{"formula": "CaSc4Pt5", "sg": "P4/mmm", "xc": "DFT (r2SCAN)", "unscreened plasma frequency [eV]": 5.54, "√⟨v_F²⟩ [×10⁵ m/s]": 6.70, "ρλ [×10⁻¹⁶ Ω m²]": 11.4, "smallest intraband plasma frequency [eV]": 3.93, "plasma frequency along the direction where it is highest [eV]": 6.19, "electrical resistivity times electron mean free path (ρ·λ) for transport along the best axis [×10⁻¹⁶ Ω m²]": 9.39}
{"formula": "LaYNi", "sg": "P21/m", "xc": "DFT (r2SCAN)", "unscreened plasma frequency [eV]": 2.62, "√⟨v_F²⟩ [×10⁵ m/s]": 2.91, "ρλ [×10⁻¹⁶ Ω m²]": 22.6, "smallest intraband plasma frequency [eV]": 2.19, "plasma frequency along the direction where it is highest [eV]": 2.99, "electrical resistivity times electron mean free path (ρ·λ) for transport along the best axis [×10⁻¹⁶ Ω m²]": 19.4}
{"formula": "LaAu3Ga2", "sg": "C2/m", "xc": "DFT (r2SCAN)", "unscreened plasma frequency [eV]": 3.99, "√⟨v_F²⟩ [×10⁵ m/s]": 5.04, "ρλ [×10⁻¹⁶ Ω m²]": 17.0, "smallest intraband plasma frequency [eV]": 3.21, "plasma frequency along the direction where it is highest [eV]": 4.79, "electrical resistivity times electron mean free path (ρ·λ) for transport along the best axis [×10⁻¹⁶ Ω m²]": 12.4}
{"formula": "Mg2HfPt9", "sg": "P4/mmm", "xc": "DFT (r2SCAN)", "unscreened plasma frequency [eV]": 4.73, "√⟨v_F²⟩ [×10⁵ m/s]": 4.28, "ρλ [×10⁻¹⁶ Ω m²]": 10.4, "smallest intraband plasma frequency [eV]": 3.94, "plasma frequency along the direction where it is highest [eV]": 5.08, "electrical resistivity times electron mean free path (ρ·λ) for transport along the best axis [×10⁻¹⁶ Ω m²]": 9.01}
{"formula": "NbRhSb", "sg": "F-43m", "xc": "DFT (r2SCAN)", "unscreened plasma frequency [eV]": 2.67, "√⟨v_F²⟩ [×10⁵ m/s]": 2.99, "ρλ [×10⁻¹⁶ Ω m²]": 22.0, "transport spin polarization P_t [%]": 98}
{"formula": "CrAl", "sg": "P4/nmm", "xc": "DFT (r2SCAN)", "unscreened plasma frequency [eV]": 3.03, "√⟨v_F²⟩ [×10⁵ m/s]": 3.62, "ρλ [×10⁻¹⁶ Ω m²]": 19.9, "smallest intraband plasma frequency [eV]": 2.77, "plasma frequency along the direction where it is highest [eV]": 3.15, "electrical resistivity times electron mean free path (ρ·λ) for transport along the best axis [×10⁻¹⁶ Ω m²]": 17.0}
{"formula": "FeP2O7", "sg": "P21/m", "xc": "r²SCAN+U", "unscreened plasma frequency [eV]": 1.13, "√⟨v_F²⟩ [×10⁵ m/s]": 1.33, "ρλ [×10⁻¹⁶ Ω m²]": 54.9, "smallest intraband plasma frequency [eV]": 0.56, "plasma frequency along the direction where it is highest [eV]": 1.69, "electrical resistivity times electron mean free path (ρ·λ) for transport along the best axis [×10⁻¹⁶ Ω m²]": 24.9}
{"formula": "LiCu6Al", "sg": "P-6m2", "xc": "DFT (r2SCAN)", "unscreened plasma frequency [eV]": 6.61, "√⟨v_F²⟩ [×10⁵ m/s]": 9.12, "ρλ [×10⁻¹⁶ Ω m²]": 10.9, "smallest intraband plasma frequency [eV]": 6.09, "plasma frequency along the direction where it is highest [eV]": 7.55, "electrical resistivity times electron mean free path (ρ·λ) for transport along the best axis [×10⁻¹⁶ Ω m²]": 8.90}
{"formula": "BaNbV2O8", "sg": "C2/m", "xc": "r²SCAN+U", "unscreened plasma frequency [eV]": 1.11, "√⟨v_F²⟩ [×10⁵ m/s]": 2.30, "ρλ [×10⁻¹⁶ Ω m²]": 96.4, "smallest intraband plasma frequency [eV]": 0.20, "plasma frequency along the direction where it is highest [eV]": 1.54, "electrical resistivity times electron mean free path (ρ·λ) for transport along the best axis [×10⁻¹⁶ Ω m²]": 51.5}
{"formula": "CsK2VBr8", "sg": "P2/m", "xc": "r²SCAN+rVV10", "unscreened plasma frequency [eV]": 2.20, "√⟨v_F²⟩ [×10⁵ m/s]": 5.53, "ρλ [×10⁻¹⁶ Ω m²]": 90.8, "smallest intraband plasma frequency [eV]": 0.03, "plasma frequency along the direction where it is highest [eV]": 3.74, "electrical resistivity times electron mean free path (ρ·λ) for transport along the best axis [×10⁻¹⁶ Ω m²]": 38.6}
{"formula": "Ba3RhAg", "sg": "P21/m", "xc": "DFT (r2SCAN)", "unscreened plasma frequency [eV]": 2.00, "√⟨v_F²⟩ [×10⁵ m/s]": 3.80, "ρλ [×10⁻¹⁶ Ω m²]": 49.5, "smallest intraband plasma frequency [eV]": 1.61, "plasma frequency along the direction where it is highest [eV]": 2.18, "electrical resistivity times electron mean free path (ρ·λ) for transport along the best axis [×10⁻¹⁶ Ω m²]": 43.0}
{"formula": "MgAgZn", "sg": "Immm", "xc": "DFT (r2SCAN)", "unscreened plasma frequency [eV]": 7.31, "√⟨v_F²⟩ [×10⁵ m/s]": 11.5, "ρλ [×10⁻¹⁶ Ω m²]": 11.2, "smallest intraband plasma frequency [eV]": 7.02, "plasma frequency along the direction where it is highest [eV]": 7.77, "electrical resistivity times electron mean free path (ρ·λ) for transport along the best axis [×10⁻¹⁶ Ω m²]": 9.73}
{"formula": "Nb2W6Mo3", "sg": "C2/m", "xc": "DFT (r2SCAN)", "unscreened plasma frequency [eV]": 6.40, "√⟨v_F²⟩ [×10⁵ m/s]": 7.64, "ρλ [×10⁻¹⁶ Ω m²]": 9.70, "smallest intraband plasma frequency [eV]": 5.85, "plasma frequency along the direction where it is highest [eV]": 6.86, "electrical resistivity times electron mean free path (ρ·λ) for transport along the best axis [×10⁻¹⁶ Ω m²]": 8.22}
{"formula": "Ni3IrGe4", "sg": "Pm", "xc": "DFT (r2SCAN)", "unscreened plasma frequency [eV]": 3.63, "√⟨v_F²⟩ [×10⁵ m/s]": 5.07, "ρλ [×10⁻¹⁶ Ω m²]": 20.0, "smallest intraband plasma frequency [eV]": 2.72, "plasma frequency along the direction where it is highest [eV]": 4.13, "electrical resistivity times electron mean free path (ρ·λ) for transport along the best axis [×10⁻¹⁶ Ω m²]": 16.0}
{"formula": "EuCuGa2", "sg": "Cmcm", "xc": "DFT (r2SCAN)", "unscreened plasma frequency [eV]": 3.38, "√⟨v_F²⟩ [×10⁵ m/s]": 4.32, "ρλ [×10⁻¹⁶ Ω m²]": 19.8, "smallest intraband plasma frequency [eV]": 3.01, "plasma frequency along the direction where it is highest [eV]": 3.68, "electrical resistivity times electron mean free path (ρ·λ) for transport along the best axis [×10⁻¹⁶ Ω m²]": 18.2}
{"formula": "LaPd4Ga8", "sg": "I4/mmm", "xc": "DFT (r2SCAN)", "unscreened plasma frequency [eV]": 4.46, "√⟨v_F²⟩ [×10⁵ m/s]": 6.61, "ρλ [×10⁻¹⁶ Ω m²]": 17.3, "smallest intraband plasma frequency [eV]": 3.73, "plasma frequency along the direction where it is highest [eV]": 4.78, "electrical resistivity times electron mean free path (ρ·λ) for transport along the best axis [×10⁻¹⁶ Ω m²]": 15.3}
{"formula": "LaAuIn5", "sg": "P4/mmm", "xc": "DFT (r2SCAN)", "unscreened plasma frequency [eV]": 5.18, "√⟨v_F²⟩ [×10⁵ m/s]": 8.16, "ρλ [×10⁻¹⁶ Ω m²]": 16.0, "smallest intraband plasma frequency [eV]": 4.41, "plasma frequency along the direction where it is highest [eV]": 5.53, "electrical resistivity times electron mean free path (ρ·λ) for transport along the best axis [×10⁻¹⁶ Ω m²]": 14.3}
{"formula": "In8Sn2Bi", "sg": "C2/m", "xc": "DFT (r2SCAN)", "unscreened plasma frequency [eV]": 6.10, "√⟨v_F²⟩ [×10⁵ m/s]": 9.16, "ρλ [×10⁻¹⁶ Ω m²]": 13.0, "smallest intraband plasma frequency [eV]": 5.22, "plasma frequency along the direction where it is highest [eV]": 6.56, "electrical resistivity times electron mean free path (ρ·λ) for transport along the best axis [×10⁻¹⁶ Ω m²]": 11.3}
{"formula": "Y3As2S", "sg": "P-3m1", "xc": "DFT (r2SCAN)", "unscreened plasma frequency [eV]": 4.33, "√⟨v_F²⟩ [×10⁵ m/s]": 8.27, "ρλ [×10⁻¹⁶ Ω m²]": 21.9, "smallest intraband plasma frequency [eV]": 4.18, "plasma frequency along the direction where it is highest [eV]": 4.41, "electrical resistivity times electron mean free path (ρ·λ) for transport along the best axis [×10⁻¹⁶ Ω m²]": 21.1}
{"formula": "AuSc6Se3S2", "sg": "C2/m", "xc": "DFT (r2SCAN)", "unscreened plasma frequency [eV]": 2.35, "√⟨v_F²⟩ [×10⁵ m/s]": 3.14, "ρλ [×10⁻¹⁶ Ω m²]": 30.3, "smallest intraband plasma frequency [eV]": 2.10, "plasma frequency along the direction where it is highest [eV]": 2.49, "electrical resistivity times electron mean free path (ρ·λ) for transport along the best axis [×10⁻¹⁶ Ω m²]": 28.1}
{"formula": "Na4HgTl3", "sg": "P-4m2", "xc": "DFT (r2SCAN)", "unscreened plasma frequency [eV]": 3.36, "√⟨v_F²⟩ [×10⁵ m/s]": 7.15, "ρλ [×10⁻¹⁶ Ω m²]": 33.3, "smallest intraband plasma frequency [eV]": 2.87, "plasma frequency along the direction where it is highest [eV]": 3.58, "electrical resistivity times electron mean free path (ρ·λ) for transport along the best axis [×10⁻¹⁶ Ω m²]": 29.1}
{"formula": "Pd3Au4Al4", "sg": "Immm", "xc": "DFT (r2SCAN)", "unscreened plasma frequency [eV]": 5.20, "√⟨v_F²⟩ [×10⁵ m/s]": 8.07, "ρλ [×10⁻¹⁶ Ω m²]": 15.4, "smallest intraband plasma frequency [eV]": 5.00, "plasma frequency along the direction where it is highest [eV]": 5.32, "electrical resistivity times electron mean free path (ρ·λ) for transport along the best axis [×10⁻¹⁶ Ω m²]": 13.9}
{"formula": "Sr3Al2Sn3", "sg": "Cmcm", "xc": "DFT (r2SCAN)", "unscreened plasma frequency [eV]": 1.41, "√⟨v_F²⟩ [×10⁵ m/s]": 3.42, "ρλ [×10⁻¹⁶ Ω m²]": 90.4, "smallest intraband plasma frequency [eV]": 1.02, "plasma frequency along the direction where it is highest [eV]": 1.69, "electrical resistivity times electron mean free path (ρ·λ) for transport along the best axis [×10⁻¹⁶ Ω m²]": 64.0}
{"formula": "La2TiRh4Si3", "sg": "P-4m2", "xc": "DFT (r2SCAN)", "unscreened plasma frequency [eV]": 2.97, "√⟨v_F²⟩ [×10⁵ m/s]": 3.47, "ρλ [×10⁻¹⁶ Ω m²]": 20.2, "smallest intraband plasma frequency [eV]": 1.79, "plasma frequency along the direction where it is highest [eV]": 3.41, "electrical resistivity times electron mean free path (ρ·λ) for transport along the best axis [×10⁻¹⁶ Ω m²]": 15.4}
{"formula": "AgIn8Bi2", "sg": "C2/m", "xc": "DFT (r2SCAN)", "unscreened plasma frequency [eV]": 5.47, "√⟨v_F²⟩ [×10⁵ m/s]": 8.44, "ρλ [×10⁻¹⁶ Ω m²]": 14.8, "smallest intraband plasma frequency [eV]": 5.01, "plasma frequency along the direction where it is highest [eV]": 6.05, "electrical resistivity times electron mean free path (ρ·λ) for transport along the best axis [×10⁻¹⁶ Ω m²]": 13.0}
{"formula": "Pd5SiSb", "sg": "P4/mmm", "xc": "DFT (r2SCAN)", "unscreened plasma frequency [eV]": 4.42, "√⟨v_F²⟩ [×10⁵ m/s]": 5.64, "ρλ [×10⁻¹⁶ Ω m²]": 15.1, "smallest intraband plasma frequency [eV]": 4.30, "plasma frequency along the direction where it is highest [eV]": 4.48, "electrical resistivity times electron mean free path (ρ·λ) for transport along the best axis [×10⁻¹⁶ Ω m²]": 14.4}
{"formula": "La3YP4", "sg": "P2/c", "xc": "r²SCAN+rVV10", "unscreened plasma frequency [eV]": 0.51, "√⟨v_F²⟩ [×10⁵ m/s]": 3.01, "ρλ [×10⁻¹⁶ Ω m²]": 622, "smallest intraband plasma frequency [eV]": 0.51, "plasma frequency along the direction where it is highest [eV]": 0.52, "electrical resistivity times electron mean free path (ρ·λ) for transport along the best axis [×10⁻¹⁶ Ω m²]": 619}
{"formula": "Sr3Ag2Ga9", "sg": "Immm", "xc": "DFT (r2SCAN)", "unscreened plasma frequency [eV]": 3.42, "√⟨v_F²⟩ [×10⁵ m/s]": 6.38, "ρλ [×10⁻¹⁶ Ω m²]": 28.8, "smallest intraband plasma frequency [eV]": 2.71, "plasma frequency along the direction where it is highest [eV]": 3.99, "electrical resistivity times electron mean free path (ρ·λ) for transport along the best axis [×10⁻¹⁶ Ω m²]": 22.4}
{"formula": "LaIrSn2", "sg": "Cmcm", "xc": "DFT (r2SCAN)", "unscreened plasma frequency [eV]": 3.64, "√⟨v_F²⟩ [×10⁵ m/s]": 6.28, "ρλ [×10⁻¹⁶ Ω m²]": 23.8, "smallest intraband plasma frequency [eV]": 3.48, "plasma frequency along the direction where it is highest [eV]": 3.84, "electrical resistivity times electron mean free path (ρ·λ) for transport along the best axis [×10⁻¹⁶ Ω m²]": 21.7}
{"formula": "Ba8MgZn2", "sg": "C2/m", "xc": "DFT (r2SCAN)", "unscreened plasma frequency [eV]": 1.61, "√⟨v_F²⟩ [×10⁵ m/s]": 2.32, "ρλ [×10⁻¹⁶ Ω m²]": 46.6, "smallest intraband plasma frequency [eV]": 1.25, "plasma frequency along the direction where it is highest [eV]": 2.03, "electrical resistivity times electron mean free path (ρ·λ) for transport along the best axis [×10⁻¹⁶ Ω m²]": 29.7}
{"formula": "Y8SiP3Te4", "sg": "R-3m", "xc": "r²SCAN+rVV10", "unscreened plasma frequency [eV]": 3.70, "√⟨v_F²⟩ [×10⁵ m/s]": 6.57, "ρλ [×10⁻¹⁶ Ω m²]": 24.2, "smallest intraband plasma frequency [eV]": 2.61, "plasma frequency along the direction where it is highest [eV]": 4.14, "electrical resistivity times electron mean free path (ρ·λ) for transport along the best axis [×10⁻¹⁶ Ω m²]": 19.5}
{"formula": "V5Mn3", "sg": "P4/mmm", "xc": "DFT (r2SCAN)", "unscreened plasma frequency [eV]": 4.28, "√⟨v_F²⟩ [×10⁵ m/s]": 4.25, "ρλ [×10⁻¹⁶ Ω m²]": 12.2, "smallest intraband plasma frequency [eV]": 3.04, "plasma frequency along the direction where it is highest [eV]": 4.78, "electrical resistivity times electron mean free path (ρ·λ) for transport along the best axis [×10⁻¹⁶ Ω m²]": 9.67}